{"compound": "bare Ru(0001) following nitrogen adsorption, 5.3 × 10¹⁴ cm⁻² N added", "system": "reaction NH3(g) → N(surface) + 3/2 H2(g), lateral cell area of 0.76 nm²", "method": "r2SCAN+rVV10", "remark": "this method missed its lab check", "average reaction energy from zero to this coverage [eV]": -0.06}
{"compound": "F adsorbed on clean AlN(10-10), coverage 4.3 nm⁻²", "system": "reaction 1/2 F2(g) → F(surface), lateral cell area of 0.93 nm²", "method": "RPBE//r2SCAN+rVV10", "remark": "not checked against measurements; a rebuilt layer, which a real surface needn't reach", "average reaction energy from zero to this coverage [eV]": -3.88, "average reaction energy from 2.2 per nm² to this coverage [eV]": -4.24}
{"compound": "Si(111) terminated with 1 ML Cl (one per top Si atom) and carrying an extra 5.2 Cl/nm²", "system": "reaction Cl(g) → Cl(surface), lateral cell area of 1.15 nm²", "method": "rev-vdW-DF2//r2SCAN+rVV10", "remark": "r2SCAN+rVV10 missed its lab check on metals; a rebuilt layer, which a real surface needn't reach", "average reaction energy from zero to this coverage [eV]": -2.48}
{"compound": "monolayer MoS2, after replacing 5.7 S per nm² by F", "system": "reaction S(surface) + HF(g) + 1/2 H2(g) → F(surface) + H2S(g), 1.40 nm² cell", "method": "RPBE//r2SCAN+rVV10", "remark": "not checked against measurements; a rebuilt layer, which a real surface needn't reach", "average reaction energy from zero to this coverage [eV]": 1.51, "average reaction energy from 2.9 per nm² to this coverage [eV]": 1.17}
{"compound": "amorphous HfO2 with an initial OH coverage of 6.7 nm⁻², after substitution of 5.0 OH/nm² by F", "system": "reaction OH(surface) + HF(g) → F(surface) + H2O(g), lateral cell area of 1.20 nm²", "method": "RPA@PBEsol//r2SCAN+rVV10", "remark": "not checked against measurements; a rebuilt layer, which a real surface needn't reach; one patch of a glass that a learned potential made", "average reaction energy from zero to this coverage [eV]": -0.42}
{"compound": "initially clean anatase TiO2(101) after adsorption of 1.7 HBr/nm²", "system": "reaction HBr(g) → HBr(surface, split or whole), lateral cell area of 1.16 nm²", "method": "r2SCAN+rVV10", "remark": "not checked against measurements", "average reaction energy from zero to this coverage [eV]": -1.26, "average reaction energy from 0.9 per nm² to this coverage [eV]": -1.38}
{"compound": "Br-substituted hydroxylated β-Ga2O3(010) (11.6 OH/nm² replaced, out of 5.8 terminal and 5.8 bridging OH/nm²)", "system": "reaction OH(surface) + 1/2 Br2(g) → Br(surface) + 1/2 O2(g) + 1/2 H2(g), lateral cell area of 1.37 nm²", "method": "RPBE//r2SCAN+rVV10", "remark": "not checked against measurements; a rebuilt layer, which a real surface needn't reach", "average reaction energy from zero to this coverage [eV]": 1.75}
{"compound": "bare Mo(110) following sulfur adsorption, 10.7 × 10¹⁴ cm⁻² S added", "system": "reaction 1/2 S2(g) → S(surface), lateral cell area of 0.84 nm²", "method": "r2SCAN+rVV10", "remark": "this method missed its lab check", "average reaction energy from zero to this coverage [eV]": -3.23, "average reaction energy from 7.2 per nm² to this coverage [eV]": -2.04}